First-principles data

| Compound | Symmetry | Functional | Result |
|---|---|---|---|
| NiPO4 | Pna21 | HSE06 | calculated bandgap energy 3.0 eV |
| Na3ScU2N6 | C2/m | r²SCAN | mean Bader basin volume V_Bader of Na 8.8 Å3; mean Bader basin volume V_Bader of Sc 9.6 Å3; mean Bader basin volume V_Bader of U 15.4 Å3; mean Bader basin volume V_Bader of N 16.8 Å3 |
| hexagonal NiCaO3 | P63mc | r2SCAN+U | nearest-neighbour bond length d(Ni–O) 1.84 angstrom; nearest-neighbour bond length d(Ca–O) 2.42 angstrom |
| monoclinic InBeRbI4 | P21/m | r2SCAN+rVV10 | mean Bader basin volume V_Bader of Rb 30.5 Å3; mean Bader basin volume V_Bader of Be 2.6 Å3; mean Bader basin volume V_Bader of In 31.1 Å3; mean Bader basin volume V_Bader of I 50.1 Å3 |
| trigonal AlCu2 | P-3m1 | r²SCAN | interband imaginary permittivity ε″ at 3 eV 16; interband imaginary permittivity ε″ at 5 eV 6.4 |
| orthorhombic BiLa4Se3 | Pmmm | r2SCAN+rVV10 | electronic density of states at the Fermi level N(EF) 0.56 per eV per atom |
| tetragonal NiFe2W | I-4m2 | r²SCAN | ħω_p (intraband, unscreened) 4.56 eV; minimum unscreened ħω_p over polarizations 4.32 eV; lowest plasmon energy 16.75 eV; total solar absorptance of an opaque surface 41 %; light transmittance τv of a 10 nm layer 14 %; hyperbolic window width 0.00 eV |
| BiCr2TaO8 | Cmmm | r2SCAN+U | Curie–Weiss temperature -23 K |
| tetragonal Fe2LaB2 | I4/mmm | r²SCAN | Drude plasma frequency 2.74 eV; RMS Fermi velocity 3.02 ×10⁵ m/s; ρ0λ product 20.4 ×10⁻¹⁶ Ω m²; lowest Drude plasma frequency 2.43 eV; maximum plasma frequency 2.89 eV; figure of merit ρλ along the optimal transport axis 17.9 ×10⁻¹⁶ Ω m² |
| Sr2SmCu2GaO7 | Ima2 | r²SCAN | density of states effective mass for electrons 2.0 m₀; Nc at 300 K 7.2e+19 cm⁻³; separation between the lowest conduction band and the next one of the same spin 0.00 eV; hole effective mass 0.60 m₀; mdh* 2.2 m₀; Nv at 300 K 8.4e+19 cm⁻³ |
| monoclinic C10H15N3O4 | Pc | r2SCAN+rVV10 | density of states effective mass for electrons 5.1 m₀; Nc at 300 K 2.9e+20 cm⁻³; gap to the next-higher conduction band 0.04 eV; hole effective mass 4.6 m₀; mdh* 4.4 m₀; Nv at 300 K 2.3e+20 cm⁻³ |
| orthorhombic Cd2Nb2O7 (cadmium pyroniobate) | Ima2 | r²SCAN | electron occupation of the 4d subshell per cadmium atom 10; occupied Cd 4d band center relative to the valence band maximum -6.06 eV; electron occupation of the 4d subshell per niobium atom 2.5; occupied Nb 4d band center relative to the valence band maximum -3.73 eV; electron occupation of the 2p subshell per oxygen atom 5.0; occupied O 2p band center relative to the valence band maximum -2.07 eV |